Simulation summary

The reaction HF(g) → HF(surface, split or whole) on tetragonal SrTiO3(001) (SrO termination), clean at the outset, carrying 2.5 adsorbed HF per nm² (1.21 nm² cell) was studied in r2SCAN+rVV10 (remark: not checked against measurements), where its mean energy of reaction for building up this coverage from zero equals -2.23 eV and its avg. reaction energy, initial coverage 0.8 nm⁻², final coverage as stated equals -2.19 eV.